Calculated properties

compound  symmetry  case  functional  remark  formation energy [eV/atom]
Ta2SiGe3  C2  -  DFT-LDA  doubtful: it includes the strain energy of another functional's geometry  -0.29
C7H6N4O  P-1  -  vdW-DF-C09  doubtful: it includes the strain energy of another functional's geometry  0.10
Hg2Pt2Ga intermetallic  P4/mbm  -  vdW-DF2  doubtful: it includes the strain energy of another functional's geometry  0.16
platinum zirconium tin selenide (PtZrSnSe6)  P-31m  -  rev-vdW-DF2  -  -0.67
Sc2Hf6AsP3  Amm2  -  DFT (PBEsol)  -  -0.96
Ge4SSe3  P4/mmm  -  DFT-LDA  doubtful: it includes the strain energy of another functional's geometry  -0.27
NaLiGaSbS4  P2/m  -  PET-OMAD-S (machine-learned potential)  -  -0.78
Sc2PdGa2 intermetallic  P4/mbm  -  DFT-LDA  doubtful: it includes the strain energy of another functional's geometry  -0.79
vanadium hafnium sulfide (VHfS4)  I-4  -  DFT (PBEsol)  -  -0.84
Nb3Ir2PdZnIn2  Amm2  -  MACE-MPA-0 (machine-learned potential)  -  -0.34
SrTlO6I  P312  -  PBEsol+D3(BJ)  doubtful: it includes the strain energy of another functional's geometry  -1.15
HfSi3C2Ge2  P-4m2  -  DFT (PBEsol)  -  0.04
PtCu  C2/m  -  PET-OMat-S (machine-learned potential)  -  -0.13
vanadium monoarsenide  I41md  -  r2SCAN meta-GGA  -  -0.54
Ga2Te2ClBr  P1  P1 ordering  r2SCAN+D3(BJ)  -  -0.77
TaZrCN  R-3m  -  r2SCAN meta-GGA  -  -1.26
gallium aluminum arsenide (Ga2Al3As5)  Cm  -  SCAN+rVV10  doubtful: it includes the strain energy of another functional's geometry  -0.49
cesium rubidium copper selenide (CsRbCu6Se4)  Cm  -  DFT (PBEsol)  -  -0.43
Hf6CuTeSe  P-6  -  HSE06 hybrid DFT  -  -0.49
CsGeBiBr6  P312  -  HSE06 hybrid DFT  -  -1.06
tantalum vanadium molybdenum carbide (Ta3VMoC5)  Cm  -  MS0  doubtful: it includes the strain energy of another functional's geometry  -0.30
GePb6C6Sn  R3m  -  SevenNet-0 (machine-learned potential)  -  1.28
Ge3Sn8C  P3m1  -  DFT (PBEsol)  -  0.30
Fe10CoPt intermetallic  P-1  -  r2SCAN meta-GGA  -  -0.13